Formula & Space group & Functional & Theoretical min. direct gap [eV] \\
\hline
Si$_5$GeN$_8$ & Pm & PBE & 4.075 \\